First-principles data

According to r2SCAN ΔSCF, a pair made of a Cu interstitial and a Ge substitutional in diamond cubic Si (space group Fd-3m) (charge +1, atom: Cu with 9 Si at 2.41 to 2.76 Å and 1 Ge at 2.78 Å, part of the defect) (remark: such values missed their lab check, which had only other elements; one k-point can split like atoms by about 0.3 eV) has a Cu 2p BE shift referenced to the Cu_i defect with charge +1 of -0.04 eV, an initial-state term of ΔEB(Cu 2p) (reference: interstitial Cu, defect charge +1) of -0.06 eV and a final-state relaxation contribution to the Cu 2p BE shift (reference: Cu interstitial at charge +1) of 0.02 eV.
At the r2SCAN ΔSCF level, a pair made of a H interstitial and a H interstitial in cuprite (Cu2O) (charge 0, atom: Cu with 1 H at 1.56 Å, 1 O at 1.86 Å and 1 Cu at 2.44 Å, 1.6 Å from the defect) (remark: such values missed their lab check, which had only other elements) shows a Cu 2p binding energy shift with respect to the pristine bulk of 0.54 eV, an initial-state contribution to the Cu 2p core-level shift relative to the perfect crystal of 0.43 eV and a ΔEB(Cu 2p) due to final-state effects (vs. the pristine host) of 0.11 eV.